{"formula": "La₂AsTe", "sg": "R3̄m", "xc": "hybrid DFT (HSE06)", "remark": "without LO-TO splitting", "highest phonon wavenumber at q = 0 (without LO–TO splitting) [cm-1]": 174}
{"formula": "ordered K₂S₀.₅Se₀.₅", "sg": "C2/m", "case": "using the Tl₄SSe cell parameters", "xc": "rVV10", "remark": "without LO-TO splitting", "highest phonon wavenumber at q = 0 (without LO–TO splitting) [cm-1]": 244}
{"formula": "Tl₂ZrF₆", "sg": "P3̄m1", "case": "ε_biax = +1% in the (0001) plane", "xc": "DFT (r2SCAN)", "remark": "without LO-TO splitting", "highest phonon wavenumber at q = 0 (without LO–TO splitting) [cm-1]": 568}
{"formula": "NaLiAl2Te4", "sg": "I-4", "xc": "DFT (r2SCAN)", "remark": "without LO-TO splitting", "highest phonon wavenumber at q = 0 (without LO–TO splitting) [cm-1]": 324}
{"formula": "ordered HgSe₀.₂Te₀.₈", "sg": "R3m", "xc": "DFT-PBEsol", "remark": "without LO-TO splitting", "highest phonon wavenumber at q = 0 (without LO–TO splitting) [cm-1]": 158}
{"formula": "InYCu4", "sg": "F-43m", "xc": "DFT-PBEsol", "remark": "without LO-TO splitting", "highest phonon wavenumber at q = 0 (without LO–TO splitting) [cm-1]": 272}
{"formula": "Si₃N", "sg": "P6₃22", "xc": "MACE-MPA-0 (machine-learned potential)", "remark": "without LO-TO splitting", "highest phonon wavenumber at q = 0 (without LO–TO splitting) [cm-1]": 331}
{"formula": "PbGe₄C", "sg": "I4̄m2", "case": "external pressure of 3 GPa", "xc": "DFT (r2SCAN)", "remark": "without LO-TO splitting", "highest phonon wavenumber at q = 0 (without LO–TO splitting) [cm-1]": 480}